Formula & Symmetry & System & Functional & Density of states within about 0.2 eV of the Fermi level [states/eV per atom] \\
\hline
MoN2Ti2V(100) & Imm2 & 6.0 Å thick layer & PBEsol & 0.997 \\
Cu2Ge2HfTi(100) & I4mm & 7.4 Å thick layer & PBEsol & 0.624 \\